Computed values

Formula  Space group  Theory  Result
TaNbO5  P1  MACE-MPA-0+D3(BJ) (machine-learned potential)  formation energy -2.80 eV/atom
Al3Ga3N4Sb2  Amm2  PBE+D3(BJ)  volume 16.2 Å³/atom